Calculated properties

According to r2SCAN meta-GGA, WC-type NbN (at a pressure of 12 GPa) (remark: without LO-TO splitting) has a maximum zone-center phonon frequency (no LO-TO splitting) of 575 cm-1.

At the MACE-MPA-0 (machine-learned potential) level, YMnBi2 (I4/mmm, no. 139) (remark: without LO-TO splitting) shows a maximum zone-center phonon frequency (no LO-TO splitting) of 173 cm-1.

According to r2SCAN+rVV10, PdCu3 (Pm-3m, no. 221) (same cell size and shape as PdAu3) (remark: without LO-TO splitting) has a maximum zone-center phonon frequency (no LO-TO splitting) of 87 cm-1.

At the SevenNet-l3i5 (machine-learned potential) level, ordered PbSe0.5Te0.5 (R3m, no. 160) (remark: without LO-TO splitting) shows a maximum zone-center phonon frequency (no LO-TO splitting) of 138 cm-1.

At the PET-OMat-S (machine-learned potential) level, NbTa2 (P-3m1) (remark: without LO-TO splitting) shows a maximum zone-center phonon frequency (no LO-TO splitting) of 162 cm-1.

According to PET-OMat-S (machine-learned potential), MnNiAsBr (P3m1) (remark: without LO-TO splitting) has a maximum zone-center phonon frequency (no LO-TO splitting) of 243 cm-1.

According to EAM (force field), Ru (ε_biax = -2.4% in the (10-10) plane, all other strains zero) (remark: without LO-TO splitting) has a maximum zone-center phonon frequency (no LO-TO splitting) of 291 cm-1.

At the MACE-MPA-0 (machine-learned potential) level, MnFePtNi (P4mm, no. 99) (remark: not the ground state; without LO-TO splitting) shows a maximum zone-center phonon frequency (no LO-TO splitting) of 243 cm-1.